First-principles data

## CsNdO2 (P63/mmc, hexagonal), 300 K
r2SCAN results
κ_lat: 5.4 W m-1 K-1
κ_lat without phonon-isotope scattering: 5.5 W m-1 K-1
lattice thermal conductivity of a polycrystal with 100 nm grains: 4.1 W m-1 K-1
phonon thermal diffusivity D_ph: 2.9 mm²/s
C_V per unit volume: 1.84 MJ/(m³ K)
heat-capacity-weighted mean anharmonic linewidth relative to frequency (%): 2.7